First-principles data

compound; symmetry; system; functional; remark; result
breakup of the free negative ion PClBr₂⁻ into PBr₂⁻ and Cl fragments; -; -; ωB97M-V//ωB97X-D3(BJ); not checked against measurements; dissociation energy at 0 K 2.99 eV
Nb(N(CH₃)₂)5/SiH₂Cl₂ thermal ALD of NbSi₂ on Si-terminated NbSi₂(10-12); -; doses: 10 Pa for 2 s then 100 Pa for 10 s, with 5 s purges; a mean-field microkinetic model on optB88-vdW//rev-vdW-DF2 (worse than guessing on published processes); "this model missed its lab check; growth from the precursor alone may be false; the model has no sink for the precursor's carbon, so any that stays limits growth; some by-products' volatility is assumed; saturation is unsure, as dense layers rebuild the surface; no growth of NbSi2, with solid Si3N4 favoured; that may be false, as this functional puts deposition too far uphill; not yet steady"; "net Nb growth per cycle (100 °C) 0.00 atoms/nm²; net Si growth per cycle (100 °C) 0.0093 atoms/nm²; net Nb growth per cycle (200 °C) 0.00 atoms/nm²; net Si growth per cycle (200 °C) 0.0078 atoms/nm²"
amorphous SiO2; -; one HCl molecule, at one cell's lowest site, centred 3.03 Å from the nearest atom of the undisturbed glass, closest contact H to O 1.90 Å, at rest; r2SCAN+rVV10; a learned potential made the glass; "harmonic wavenumber of the guest with the glass held still (highest mode) 2720 cm-1; harmonic wavenumber of the guest with the glass held still (2nd highest mode) 500 cm-1; harmonic wavenumber of the guest with the glass held still (3rd highest mode) 390 cm-1; harmonic wavenumber of the guest with the glass held still (4th highest mode) 140 cm-1; harmonic wavenumber of the guest with the glass held still (5th highest mode) 80 cm-1; harmonic wavenumber of the guest with the glass held still (6th highest mode) 60 cm-1"
gaseous RuCpEt(CO)⁺; -; doublet, cation of: carbonyl(cyclopentadienyl)(ethyl)ruthenium; ωB97X-D3(BJ); -; "Hirshfeld charge on the Ru atom 0.46 e; Hirshfeld charge on the cyclopentadienyl ligand 0.30 e; Hirshfeld charge on the ethyl ligand 0.16 e; Hirshfeld charge on the carbonyl ligand 0.08 e; Hirshfeld spin population on the Ru atom 0.71; Hirshfeld spin population on the cyclopentadienyl ligand 0.14"
sapphire (alumina); -; Co interstitial defect, net spin 0 μB at charge +3 and 1 μB at charge +2, in a metastable form at charge +2; DD-r2SCAN; "a lower electronic state was found; such values missed their lab check"; "emission width at 0 K (electron capture at charge +3) 0.92 eV; emission width at 0 K (hole capture at charge +2) 0.84 eV"
the reaction Rh(CH3)(CO)2* + H* → Rh(CO)2* + CH4* on Al/Rh-terminated RhAl(110); -; -; optB88-vdW//rev-vdW-DF2; this method puts whole depositions too far uphill; reaction energy (each species adsorbed separately) -0.62 eV
tetragonal barium titanate; P4mm; As on the Ti site; hybrid DFT (HSE06); "the perfect host is probably unstable at 0 K; this method missed its lab check"; "highest stable charge 1 e; lowest stable charge -1 e"
InGaZnO₄ (amorphous, quench rate = 270 K/ps); -; "O atom (neighbours Zn at 1.93 Å (which has 3 O), Zn at 2.02 Å (4 O), In at 2.10 Å (5 O), In at 2.25 Å (6 O); 2.25 Å from the defect) at an O vacancy (charge +2; the missing O was bonded to 1 In and 3 Zn; nearest metals Zn at 1.9 Å, Zn at 2.1 Å, In at 2.6 Å, Zn at 2.9 Å and Ga at 3.3 Å)"; HSE06 ΔSCF on r2SCAN geometries; "not checked against measurements; a learned potential made the glass; includes a lasting rearrangement of the glass; without the cell's charged background, about 0.2 eV higher per unit of positive charge"; core-level O 1s binding-energy shift (relative to its element's mean in the defect-free film) 0.39 eV
hydroxylated hexagonal La₂O₃(0001) (10.0 OH/nm²); -; "O atom (in ClMoO2; bonded to Mo, and to La of the surface; accepting an H bond from O) of the adsorbed product of the step O-H* + MoO2Cl2 → O-MoO2Cl* + HCl, coverage 0.83 per nm²"; r2SCAN on r2SCAN+rVV10 geometries; "one of several forms of this termination; the surface is metastable, as it has a lower form; the product may have lower forms"; Bader charge of O (ground state) -0.98 e
β-gallium oxide; -; O vacancy, on the O site with 3 Ga neighbours at a mean 1.91 Å, net spin 1 μB at charge +1 and 0 μB at charge 0, in a metastable form at charge 0; HISS + one-dimensional multiphonon theory with HSE06 coupling; "one charge is never the lowest (negative U); the host also self-traps holes; such values missed their lab check badly, and real capture can be far faster"; direct multiphonon capture cross-section at 300 K (hole capture at charge 0) 5.9e-23 cm²
migration of the O atom from a deeper site toward the Al-terminated (110) surface of Al₃Ti; -; 1.4 O atoms/nm², from its most stable site up to 2.15 Å deep to that on the surface; BEEF-vdW + harmonic transition-state theory on rescaled rev-vdW-DF2 geometries and vibrations; not checked against measurements; "log10 of the rate constant in s⁻¹ (200 °C) 9.5; log10 of the rate constant in s⁻¹ (300 °C) 10.1; log10 of the rate constant in s⁻¹ (400 °C) 10.5"
dissociation of adsorbed AlCl₃ into AlCl₂* and Cl* on Al-terminated θ-CuAl₂(001); -; -; harmonic transition-state theory on rev-vdW-DF2; this method missed its lab check on barriers; "log10 of the forward rate constant in s⁻¹ (200 °C) 10.0; log10 of the forward rate constant in s⁻¹ (300 °C) 10.5; log10 of the forward rate constant in s⁻¹ (400 °C) 10.9; log10 of the backward rate constant in s⁻¹ (300 °C, per site at unit coverages) 10.7; log10 of the reaction probability per collision from the gas (300 °C) 0.0"